DFT results

Q: What does r2SCAN+rVV10 give for the (11-23) surface of MgTeS3 in R3c?
A: The γ_surf is 0.47 J m⁻².